Simulation summary

* YOBr in P4/nmm: r²SCAN+D3(BJ) m_e* 0.65 m0
* BSc₃N₄ in Imm2: revTPSS m_e* 0.41 m0
* Be₂CdZnSe₄ in I4̄2m: r²SCAN m_e* 0.18 m0
* Cs3RbCl4 in Im-3m: DFT-LDA m_e* 0.39 m0
* Mg₂RuH₆ in Fm3̄m: r²SCAN m_e* 0.71 m0
* Mg2Hg3Te5 in I-4m2, -0.8% biaxial strain in the (001) plane: r²SCAN m_e* 0.07 m0
* thortveitite-type Zn₂V₂O₇: GGA-PBEsol (remark: doubtful: it relaxed to a cell whose proportions differ from the given one's by over 8%) m_e* 1.33 m0
* RbTaF₆ in Cmme, at 2.5 GPa: rVV10 (remark: doubtful) m_e* 8.98 m0
* Mg3Cd2Zn3O8 in Cm: r²SCAN m_e* 0.27 m0
* 2H-GaP: HSE m_e* 0.19 m0; vs measured: GaP (zincblende, F-43m): electron mass 0.34 m_e
* BeCd6Te7 in R3: optPBE-vdW m_e* 0.07 m0
* In3Al2B3P8 in P222, +1% biaxial strain in the (010) plane: r²SCAN m_e* 0.29 m0
* Rb3ReO4 in Imm2: AM05 m_e* 2.17 m0
* PtZr₂S₃Se₃ in R3: rev-vdW-DF2 m_e* 0.71 m0
* In₄Ga₂Se₅S in P3m1, at 2 GPa: vdW-DF m_e* 0.10 m0
* Rb₂TaNbO₆ in Imm2: HSE m_e* 0.56 m0
* CdHg₃Mg₄S₂Se₆ in Cm, +2% uniaxial strain along [010]: r²SCAN m_e* 0.11 m0
* C₁₀H₆S₂ in P1̄: r²SCAN+D3(BJ)+SOC m_e* 1.67 m0
* C₄H₁₆B₅NO₁₁ in P1: HSE12 m_e* 0.72 m0
* Ca3GeO5 in P-43m: AM05 m_e* 0.43 m0
* Ga₂AlB₂N₅ in Imm2: DFT-LDA m_e* 0.44 m0
* PbLa₂Nb₂O₉ in I4/mmm: rMS-RPBEl m_e* 0.45 m0
* C₁₈H₁₂N₄ in P1̄, at 1 GPa: PBEsol+D3(BJ) m_e* 1.18 m0
* SiSe2 in I-42d, at 6 GPa: DFT-LDA m_e* 0.36 m0
* chalcopyrite AgAlSe₂: DFT-LDA m_e* 0.12 m0
* Ga₆PAs₅ in C2, +3% uniaxial strain along [100], other dimensions held: GGA-PBEsol m_e* 0.03 m0
* Mg₃ZnPb₂S₄Se₂ in P1, -0.75% biaxial strain in the (001) plane: r²SCAN m_e* 0.61 m0
* C₁₄H₁₂N₂O₄ in P1̄, at 6 GPa: rVV10 (remark: doubtful: two programs disagree under rVV10) m_e* 3.47 m0
* CsGaTe₂ in Ama2, +1.5% shear strain between [100] and [001]: optB88-vdW m_e* 0.73 m0
* SiI₃F in Pnma, at 4.5 GPa: DFT-LDA m_e* 0.71 m0
* In2Ga3P5 in Imm2, -1.6% biaxial strain in the (100) plane: GGA-PBEsol m_e* 0.37 m0
* C₂₂H₁₂S₂ in P2₁, +3% shear strain between [010] and [100]: PBEsol+D3(BJ) (remark: doubtful: the cells may differ in a second way, such as a distortion that only some of them made, so their differences needn't come from the stated change) m_e* 1.66 m0